First-principles data

(1 0 0)-oriented MgO4Zn3 surface (I4/mmm, #139), 10.6 Å thick layer | PBEsol | electron affinity (EA): 3.75 eV
(1 1 0)-oriented BiInPt2Ti2 surface (I-42d, #122), 4.4 Å thick layer | HISS | electron affinity (EA): 3.92 eV
(11-20)-oriented AlGa2InP4 surface (P3m1, #156), 5.9 Å thick layer | HISS | electron affinity (EA): 4.27 eV
Ga4In2SeTe5, antimony on the tellurium site (SbTe) (site 3 of 5) in a sheet, 1 of 15 replaced | HSE06 (remark: doubtful) | electron affinity (EA): 5.29 eV